First-principles data

When one He atom in borophosphosilicate glass (Si$_{28}$B$_6$P$_4$O$_{75}$, B:P:Si = 3:2:14) (at rest in the lowest-energy site of one cell, centered 3.08 Å from the nearest atom of the pristine glass, shortest contact He–O 3.08 Å) is calculated with r²SCAN+rVV10 (remark: the glass is a bond-switching model), the highest harmonic normal-mode frequency of the gas species with the glass network fixed is 100 cm^-1 and the ω$_{harm}$ of the guest (2nd highest mode, fixed host) is 90 cm^-1. We ran r²SCAN+rVV10//rev-vdW-DF2 on the reaction HF* → F* + H* on Si-terminated Mo5Si3(110) (remark: not checked against measurements) and found that its reaction energy at infinite separation of the adsorbed species is -1.64 eV. When gaseous Ni(MeCp)H (name: hydrido(methylcyclopentadienyl)nickel) is calculated with B2GP-PLYP-D3(BJ)//ωB97X-D3(BJ) (remark: not checked against measurements; spin-contaminated), the adiabatic IP is 7.86 eV. We ran r²SCAN+rVV10 on a neutral S atom on C's site in 4H-SiC(000$\bar{1}$) surface covered with H atoms (A$_{cell}$ = 0.98 nm²) (remark: a state is metallic, and so sensitive to the k-mesh) and found that its mean length of the S atom's bonds to the host (in the top atomic layer, without that site's H) is 2.22 Å. We ran PBE0-D3(BJ)/SMD//B3LYP-D4 on the aqueous cleavage of the Si-O bond of Si(CH(CH3)2)(OH)2-OSiH3 (a cluster model of a low-k film or a silane's monolayer) by water (helped by H3PO4) (3 further explicit waters, etchant at 1 mol/L, associative path) (remark: this method missed its lab check; the change with temperature is unreliable) and found that its per-bond log10 TST rate (rate in s⁻¹) for 1 M etchant at T = 80 °C is -3.5 and its per-bond log10 TST rate (rate in s⁻¹) for 1 M etchant at T = 160 °C is -2.7. We ran ωB97M-V//r²SCAN+rVV10 on the reaction Hf* + WF6(g) → [1 W in Hf's place, with 2 F adsorbed]* + HfF4(g) at a top Hf atom (originally bonded to 6 O) on bare monoclinic HfO2(-111) (1.31 nm² cell) (remark: not checked against measurements) and found that its conversion reaction energy is -1.49 eV. When (cyclopentadienyl)tris(dimethylamido)hafnium adsorbed on a full inhibitor layer of iodoethane (bound by EtI → C2H4* + I* + ½ H2; 2.5 per nm²) on Ru (0001), bare (in-plane cell area 1.57 nm²) is calculated with transition-state theory on rev-vdW-DF2//r²SCAN+rVV10 (remark: not checked against measurements; with estimated vibrations), the Arrhenius activation energy E$_a$,des for desorption of the intact molecule, T = 250 °C is 0.63 eV, the lg(k$_{des}$/s⁻¹), molecular desorption, T = 150 °C is 11.5 and the lg(k$_{des}$/s⁻¹), molecular desorption, T = 250 °C is 13.0. We ran ωB97M-V/SMD//B3LYP-D4 on the first transition state in the aqueous cleavage of the Ge-O bond of Ge(OH)3-OGe(OH)3 (a cluster model of GeO2) by F⁻ (3 further explicit waters, etchant at 1 mol/L, associative path; at this point: Ge-F forms) and found that its Wiberg bond order between the central Ge and the leaving O is 0.72, its intrinsic atomic orbital (IAO) charge on the Ge center is 1.75 e, its IAO charge on the leaving O is -0.94 e and its Wiberg bond index of the forming Ge–F bond is 0.15.